Computed values

Within r2SCAN+rVV10, the reaction Si-H + HCl → Si-Cl + H2 of one molecule with one Si-H bond in hydrogenated a-SiCN containing 39 atom % H (Si36N22C28H54 supercell) (at one 1.5 Å bond picked as typical, with the attacked Si bonded to 1 H, 1 N and 2 C, and the leaving H to 1 Si, with the molecule beside it, before it reacts) (remark: the glass is a bond-switching model) is found to have a distance from the attacked Si to the leaving H of 1.50 Å, a distance from the attacked Si to the molecule's Cl of 4.68 Å, a distance from the molecule's Cl to the transferred H of 1.30 Å and a distance from the leaving H to the transferred H of 2.73 Å.

Within r2SCAN+rVV10, the reaction Si-H + HF → Si-F + H2 of one molecule with one Si-H bond in hydrogenated a-SiCN containing 21 atom % H (Si46N32C26H28 supercell) (at one 1.49 Å bond picked as typical, with the attacked Si bonded to H at 1.49, N at 1.80, C at 1.88 and C at 1.96 Å, and the leaving H to 1 Si, with the molecule beside it, before it reacts) (remark: the glass is a bond-switching model) is found to have a distance from the attacked Si to the leaving H of 1.47 Å, a distance from the attacked Si to the molecule's F of 3.60 Å, a distance from the molecule's F to the transferred H of 1.08 Å and a distance from the leaving H to the transferred H of 2.96 Å.

Within r2SCAN+rVV10, the reaction Si-H + HCl → Si-Cl + H2 of one molecule with one Si-H bond in amorphous SiC:H with a hydrogen content of 42 at.% (simulation cell Si40C44H60) (at one 1.49 Å bond picked for a low transition state and for a low product, with the attacked Si bonded to 1 H and 3 C, and the leaving H to 1 Si, with the molecule beside it, before it reacts) (remark: the glass is a bond-switching model) is found to have a distance from the attacked Si to the leaving H of 1.52 Å, a distance from the attacked Si to the molecule's Cl of 3.78 Å, a distance from the molecule's Cl to the transferred H of 1.32 Å and a distance from the leaving H to the transferred H of 1.38 Å.